First-principles data

We ran transition-state theory on RPBE with r2SCAN+rVV10's prefactor on a single Ru adatom at a B step (with a triangular microfacet) of Ir(111) (remark: the same calculation in r2SCAN+rVV10 missed its lab check on barriers; functionals disagree on its spin) and found that its rate per path of hopping along the step's foot (25 °C) is 8.7 s⁻¹, its rate per path of hopping along the step's foot (100 °C) is 1700 s⁻¹, its rate per path of hopping along the step's foot (250 °C) is 680000 s⁻¹ and its rate per path of hopping along the step's foot (400 °C) is 1.9e+07 s⁻¹. We ran transition-state theory on PBEsol on Cu/Cu(100), single adatom at a close-packed step with alternating Cu and Ru edge atoms (remark: the same calculation in r2SCAN+rVV10 missed its lab check on barriers; the added element's arrangement is assumed) and found that its rate per path of hopping along the step's foot (25 °C) is 7.6e+06 s⁻¹, its rate per path of hopping along the step's foot (100 °C) is 1.1e+08 s⁻¹, its rate per path of hopping along the step's foot (250 °C) is 2.1e+09 s⁻¹ and its rate per path of hopping along the step's foot (400 °C) is 1.1e+10 s⁻¹. We ran transition-state theory on PBEsol with r2SCAN+rVV10's prefactor on a single Mo adatom at a close-packed step, with Si in every second site of its edge, of Mo(110) (remark: the same calculation in r2SCAN+rVV10 missed its lab check on barriers; the adatom is metastable, as it's lower once it enters or rearranges the surface; the added element's arrangement is assumed) and found that its rate per path of hopping along the step's foot (25 °C) is 4.2 s⁻¹, its rate per path of hopping along the step's foot (100 °C) is 1000 s⁻¹, its rate per path of hopping along the step's foot (250 °C) is 510000 s⁻¹ and its rate per path of hopping along the step's foot (400 °C) is 1.6e+07 s⁻¹. We ran transition-state theory on PBEsol on a single Rh adatom at a B-type step on Rh(111) with 50% Sb in the edge row, at every other site (remark: the same calculation in r2SCAN+rVV10 missed its lab check on barriers; the adatom is metastable, as it's lower once it enters or rearranges the surface; the added element's arrangement is assumed) and found that its rate per path of hopping along the step's foot (25 °C) is 9.9 s⁻¹, its rate per path of hopping along the step's foot (100 °C) is 1800 s⁻¹, its rate per path of hopping along the step's foot (250 °C) is 690000 s⁻¹ and its rate per path of hopping along the step's foot (400 °C) is 1.8e+07 s⁻¹.